DFT results

Compound  Symmetry  Case  observed  Method  Remark  Result
GeTe  -  two-dimensional structure, -1% in-plane biaxial strain  -  PBEsol  -  frequency of the lowest Γ-point optical mode (negative values denote imaginary frequencies) 45.47 cm-1
V2WMoSe8  P-6m2, no. 187  -  -  rev-vdW-DF2  -  mass per unit volume 6.907 g cm⁻³; mean NN distance 2.517 Å; a 3.311 Å; cell parameter along the c axis 25.66 Å; average distance from the Se site to its 3 nearest neighbors 2.517 Å
Ag3Pt  Pm-3m, no. 221  +0.75% biaxial strain parallel to (001)  -  r2SCAN  -  mass per unit volume 12.88 g cm⁻³; mean NN distance 2.861 Å; minimum first-shell coordination distance d_min of Ag 2.861 Å; largest Ag–ligand distance in the first coordination shell 2.889 Å; ε⊥ (normal to the (001) plane) -1.208 %
HfTiV2O8  Imm2, no. 44  -  -  PET-OMat-S (machine-learned potential)  without LO-TO splitting  maximum zone-center phonon frequency (no LO-TO splitting) 781 cm-1
Sn2SSe2Te  P3m1, no. 156  +2% biaxial strain parallel to (0001)  -  PBE+D3(BJ)  -  ε⊥ (normal to the (0001) plane) -2.455 %
W3P  I-42m, no. 121  -  -  MACE-MPA-0 (machine-learned potential)  -  V/N 14.6 Å^3/atom
WC-type NbN  P-6m2  -  -  PBEsol  doubtful: it includes the strain energy of another functional's geometry  ΔE relative to the B1 phase -163.7 meV/atom
ordered LiCl0.8Br0.2  I4/mmm, no. 139  at 8 GPa  -  PBEsol  -  V/N 14.4 Å^3/atom
Sn2CGe  P-4m2, no. 115  at 2 GPa  -  PET-OMat-S (machine-learned potential)  -  frequency of the lowest Γ-point optical mode (negative values denote imaginary frequencies) 77.61 cm-1
FeNiB2  Pmn21, no. 31  under biaxial strain of +2% in the (001) plane, other dimensions fixed  -  PET-OMAD-S (machine-learned potential)  -  strain energy 11.47 meV/atom; average in-plane stress (tensile positive) 11.39 GPa
Mg2Zn2S3Se  P3m1, no. 156  -  -  PBEsol0  -  calculated lowest direct band-gap energy E_dir 3.599 eV
B2 NiSi  Pm-3m  -  NiSi (Pnma): formation enthalpy -20.6 kcal/mol (298 K)  vdW-DF2  -  enthalpy of formation 0.05 eV atom⁻¹